We ran HSE06 on Cd replacing Ti (Cd_Ti) (site 1 of 2) in La2 O9 Si1 Ti2 [C2/m] (1 of 4 replaced) and found that its substitution energy E_sub is 11.30 eV.
When Al replacing Si (Al_Si) in Cu2 Ge1 La1 Si1 [I4mm] (1 of 5 replaced) is calculated with MACE-MPA-0 (machine-learned potential), the substitution energy E_sub is 0.53 eV.
We ran TM on Ti replacing Zr (Ti_Zr) in Fe1 Mn1 P2 Zr1 [I4̄m2] (1 of 5 replaced) (remark: doubtful: it includes the strain energy of another functional's geometry) and found that its substitution energy E_sub is 1.03 eV.
We ran HSE06 on Ag substituting for Zr in Co2ZrSi2 [I4/mmm] (1 in 5) (remark: doubtful: it includes the strain energy of another functional's geometry) and found that its substitution energy E_sub is 4.09 eV.
We ran r2SCAN+rVV10 on W replacing Nb (W_Nb) in Mn2 Nb1 Zr1 [Fm3̄m] (1 of 8 replaced) and found that its substitution energy E_sub is 0.19 eV.
When Pd replacing Au (Pd_Au) (10-fold site) in Au2 Cu2 Sn1 [I4mm] (1 of 10 replaced) is calculated with r2SCAN+SOC, the substitution energy E_sub is -0.32 eV.
We ran LDA on Ge replacing B (Ge_B) (next to 3 N) in As1 B5 N4 [Imm2] (1 of 25 replaced) (remark: doubtful: it includes the strain energy of another functional's geometry) and found that its substitution energy E_sub is 5.74 eV.
When Sb replacing Bi (Sb_Bi) in Bi1 Ga3 [P4mm] (1 of 8 replaced) is calculated with r2SCAN+SOC (remark: doubtful: it includes the strain energy of another functional's geometry), the substitution energy E_sub is -0.12 eV.